Formula; Symmetry; System; Theory; c [Å]; Theoretical density [g cm⁻³]; Average nearest-neighbor distance [Å]; Shortest Ge nearest-neighbour distance [Å]; Longest Ge–neighbour distance in the first coordination sphere [Å]; Mean lateral strain ε_lat [%]
SnPb2Ge3; I-4m2; +3% uniaxial strain along [100]; DFT-PBEsol; 18.51; 6.718; 2.705; 2.674; 2.748; -0.849